Computed values

When the N_O defect in amorphous InGaZnO4 (at an O site originally bonded to Ga at 1.93 Å, Zn at 1.95 Å, Ga at 1.97 Å) is calculated with DD-PBE0 (remark: a learned potential made the glass; not checked against measurements, and a related check on crystals missed; one site in one model), the incorporation energy of ½N2 into the O vacancy (initial charge 0, final charge -1, Fermi energy at the CBM, negative if exothermic) is 0.26 eV and the incorporation energy of ½N2 into the O vacancy (initial charge +2, final charge -1, Fermi energy at the CBM, negative if exothermic) is 0.63 eV.